Simulation summary

the Ti3Ga(111) surface (Pm-3m) (6.9 Å film) was studied in r2SCAN, where its average nearest-neighbor distance ⟨d_NN⟩ equals 2.800 Å, its film thickness t from the outermost nuclear positions equals 4.680 Å and its minimum distance between any two atoms equals 2.789 Å.

the Y2SSe2(010) surface (Immm) (8.4 Å film) was studied in HSE06, where its average nearest-neighbor distance ⟨d_NN⟩ equals 2.747 Å, its film thickness t from the outermost nuclear positions equals 6.336 Å and its minimum distance between any two atoms equals 2.716 Å.